Computed values

Crystal  Space group  Case  Method  Remark  Result
WPd3  P6_3/mmc  fixed WRh3 cell  HSE06  -  lowest zone-center optical phonon frequency (negative if imaginary) 97.53 cm⁻¹
Nb6IrPt  Pm-3  -  vdW-DF2  -  mean density of states in a window of roughly ±0.4 eV centred on E_F 0.959 states/eV per atom
Zr6PtBiSb  P-6  -  PBEsol  -  isotropic aggregate V_P 4.779 km s⁻¹; transverse acoustic velocity v_T in polycrystalline form 2.625 km s⁻¹; θ_D from elastic constants 312.2 K
KRbLaAsSe4  P2/m  -  PBEsol  without LO-TO splitting  highest optical phonon frequency at Γ 189 cm⁻¹